PET-MAD-S 1.6+D3(BJ) (machine-learned potential) run on Al2CS [R3m, No. 160], N_{C} center, 1/7 substitution finished: substitution energy E_sub = -2.32 eV
r2SCAN run on Heusler LiPd2Ge [Fm-3m, No. 225], Co_{Pd} center, 1/16 substitution finished: substitution energy E_sub = 0.76 eV
PET-MAD-S 1.6 (machine-learned potential) run on ThBiSe [P4/nmm, No. 129], Y_{Th} center, 1/8 substitution finished: substitution energy E_sub = -0.50 eV
PBEsol run on MnCoB4 [Pmm2, No. 25], Ru_{Co} center, 1/4 substitution finished: substitution energy E_sub = -0.15 eV
MACE-MPA-0 (machine-learned potential) run on ZrTiCoSi2 [I-4m2, No. 119], Mn_{Zr} center, 1/5 substitution finished: substitution energy E_sub = 2.81 eV
MACE-MPA-0+D3(BJ) (machine-learned potential) run on Al4Te2SeS [P3m1, No. 156], Zn_{Al} center (site 2 of 4), 1/16 substitution finished: substitution energy E_sub = 0.45 eV
r2SCAN run on SnC [P3m1, No. 156], N_{C} center (site 1 of 3), 1/12 substitution finished: substitution energy E_sub = 0.06 eV
PET-MAD-S 1.6 (machine-learned potential) run on Sb2S3 [R-3m], I substituting for S (3-fold site), 1 in 21 (remark: doubtful: it includes the strain energy of another functional's geometry) finished: substitution energy E_sub = -0.13 eV